GaAlNAs in R3m ([0001], [112̄0] shear strain component = +3.6%) was studied in DFT-HSE06, where its density of states within about 0.2 eV of the Fermi level equals 0.112 states/eV per atom.